Computed values

We ran MACE-MPA-0 (machine-learned potential) on RuHfB in P-62m, no. 189 and found that its frequency of the lowest Γ-point optical mode (negative values denote imaginary frequencies) is 112.3 cm^-1.
When gamma-CuBr in F-43m (+2% biaxial strain in the (111) plane, other dimensions held) is calculated with DFT-PBE, the frequency of the lowest Γ-point optical mode (negative values denote imaginary frequencies) is 102.6 cm^-1.
We ran EAM (force field) on CoPtW<sub>6</sub> in Pm-3, no. 200 and found that its frequency of the lowest Γ-point optical mode (negative values denote imaginary frequencies) is 109.2 cm^-1.
When germanium carbide (GeC) in P6<sub>3</sub>/mmc, no. 194 (1 GPa) is calculated with DFT (LDA), the frequency of the lowest Γ-point optical mode (negative values denote imaginary frequencies) is 28.16 cm^-1.
We ran Stillinger-Weber (force field) on a sheet of WTe2 (+1% biaxial strain in its plane) and found that its frequency of the lowest Γ-point optical mode (negative values denote imaginary frequencies) is 111.2 cm^-1.
When chromium antimonide (CrSb) in P6<sub>3</sub>/mmc, no. 194 (lattice parameters set to TiSb values) is calculated with DFT-PBEsol, the frequency of the lowest Γ-point optical mode (negative values denote imaginary frequencies) is 117.7 cm^-1.
When GaInAsSb in Pmm2, no. 25 (lattice parameters set to InAlAsSb values) is calculated with PET-OMat-S (machine-learned potential), the frequency of the lowest Γ-point optical mode (negative values denote imaginary frequencies) is 48.98 cm^-1.
Experimentally, unstrained HfO2 (phase not stated) has an electronic permittivity of 4 (from refractive index squared) and a refractive index of 1.95 (infrared). When t-hafnium oxide (ε_[100] = +1.6%, uniaxial) is calculated with DFT-r2SCAN, the frequency of the lowest Γ-point optical mode (negative values denote imaginary frequencies) is -67.34 cm^-1, the average electronic part of the relative permittivity is 4.731 and the zero-frequency electronic refractive index (directional average) is 2.175.
We ran PET-MAD-S 1.6+D3(BJ) (machine-learned potential) on Mo<sub>3</sub>WS<sub>6</sub>Se<sub>2</sub> in Pmm2, no. 25 and found that its frequency of the lowest Γ-point optical mode (negative values denote imaginary frequencies) is 28.07 cm^-1.
We ran DFT-PBE on ZnCu<sub>2</sub>Ni in P4/mmm, no. 123 (ε_[001] = +3%, uniaxial) and found that its frequency of the lowest Γ-point optical mode (negative values denote imaginary frequencies) is 150.0 cm^-1.
When Na<sub>5</sub>In<sub>3</sub>O<sub>4</sub> in Cmmm, no. 65 is calculated with MACE-MPA-0 (machine-learned potential), the frequency of the lowest Γ-point optical mode (negative values denote imaginary frequencies) is -94.45 cm^-1.
We ran PBE+D3(BJ) on Be3CS in P3m1 (-3.6% biaxial strain in the (0001) plane, other dimensions held) and found that its frequency of the lowest Γ-point optical mode (negative values denote imaginary frequencies) is 140.3 cm^-1 and its average electronic part of the relative permittivity is 8.730.
We ran PET-OMat-S (machine-learned potential) on CuPt-ordered InGaSb2 in R3m (-2.25% biaxial strain in the (0001) plane) and found that its frequency of the lowest Γ-point optical mode (negative values denote imaginary frequencies) is 32.73 cm^-1.
We ran DFT-PBEsol on Cd<sub>7</sub>Si in P4/mmm, no. 123 and found that its frequency of the lowest Γ-point optical mode (negative values denote imaginary frequencies) is 28.37 cm^-1.
When Mg4SnSiO8 in F-43m is calculated with SevenNet-0+D3(BJ) (machine-learned potential), the frequency of the lowest Γ-point optical mode (negative values denote imaginary frequencies) is 156.5 cm^-1.
We ran r2SCAN+rVV10 on Pb2SSe in P4/nmm (remark: doubtful) and found that its frequency of the lowest Γ-point optical mode (negative values denote imaginary frequencies) is 13.46 cm^-1.
We ran PBEsol+D3 on BPS4 in I222 (+2.4% biaxial strain in the (001) plane) and found that its frequency of the lowest Γ-point optical mode (negative values denote imaginary frequencies) is 92.26 cm^-1.
When Hg2CdSTe2 in Imm2 is calculated with DFT-PBEsol, the frequency of the lowest Γ-point optical mode (negative values denote imaginary frequencies) is 15.51 cm^-1.
When Sc<sub>2</sub>RuLi in Fm-3m, no. 225 is calculated with DFT-PBEsol, the frequency of the lowest Γ-point optical mode (negative values denote imaginary frequencies) is 160.1 cm^-1.
When Al<sub>5</sub>P<sub>2</sub>As<sub>3</sub> in R3m, no. 160 is calculated with SevenNet-0 (machine-learned potential), the frequency of the lowest Γ-point optical mode (negative values denote imaginary frequencies) is 54.69 cm^-1.
We ran PET-OMat-S (machine-learned potential) on Zn<sub>2</sub>Cd<sub>3</sub>MgS<sub>6</sub> in P3m1, no. 156 and found that its frequency of the lowest Γ-point optical mode (negative values denote imaginary frequencies) is 29.97 cm^-1.
When Cd<sub>3</sub>AgRu<sub>3</sub>Co in P4mm, no. 99 is calculated with PET-OMat-S (machine-learned potential), the frequency of the lowest Γ-point optical mode (negative values denote imaginary frequencies) is 71.43 cm^-1.
When WNbSi4 in P4/mmm is calculated with MACE-MPA-0 (machine-learned potential), the frequency of the lowest Γ-point optical mode (negative values denote imaginary frequencies) is 130.5 cm^-1.
When YSc7N8 in P2/m is calculated with PET-OMat-S (machine-learned potential), the frequency of the lowest Γ-point optical mode (negative values denote imaginary frequencies) is 133.2 cm^-1.
When SnHfSrBaO<sub>6</sub> in Pmmm, no. 47 is calculated with MACE-MPA-0 (machine-learned potential), the frequency of the lowest Γ-point optical mode (negative values denote imaginary frequencies) is -56.13 cm^-1.
We ran SevenNet-0 (machine-learned potential) on Bi<sub>2</sub>In<sub>2</sub>Co<sub>3</sub> in C2/m, no. 12 and found that its frequency of the lowest Γ-point optical mode (negative values denote imaginary frequencies) is 70.77 cm^-1.
We ran SevenNet-0+D3(BJ) (machine-learned potential) on GaInSe<sub>2</sub> in R3m, no. 160 and found that its frequency of the lowest Γ-point optical mode (negative values denote imaginary frequencies) is 34.86 cm^-1.
In experiments on SrF2 (Fm-3m), the electronic permittivity is 2.07 (fluorite) and the refractive index is 1.442 (C1, at 589 nm). We ran AM05 on cubic strontium fluoride in Fm-3m, no. 225 and found that its frequency of the lowest Γ-point optical mode (negative values denote imaginary frequencies) is 204.1 cm^-1, its average electronic part of the relative permittivity is 2.245, its zero-frequency electronic refractive index (directional average) is 1.498 and its signed birefringence (n<sub>ε</sub> − n<sub>ω</sub>) is 0.000.
When CsCl-type nickel monoaluminide (+1.6% equibiaxial strain in (111), other strain components zero) is calculated with PET-OMat-S (machine-learned potential), the frequency of the lowest Γ-point optical mode (negative values denote imaginary frequencies) is 267.5 cm^-1.
When Mg<sub>3</sub>CdSSe<sub>3</sub> in R3m, no. 160 is calculated with DFT (LDA), the frequency of the lowest Γ-point optical mode (negative values denote imaginary frequencies) is 59.38 cm^-1, the average electronic part of the relative permittivity is 5.172, the zero-frequency electronic refractive index (directional average) is 2.274 and the signed birefringence (n<sub>ε</sub> − n<sub>ω</sub>) is -0.018.
We ran MACE-MPA-0 (machine-learned potential) on HfPbSr<sub>2</sub>O<sub>6</sub> in Pmm2, no. 25 and found that its frequency of the lowest Γ-point optical mode (negative values denote imaginary frequencies) is -46.27 cm^-1.
We ran PET-MAD-S 1.6 (machine-learned potential) on AlBN<sub>2</sub> in R3m, no. 160 (under biaxial strain of +0.5% in the (0001) plane) and found that its frequency of the lowest Γ-point optical mode (negative values denote imaginary frequencies) is 319.9 cm^-1.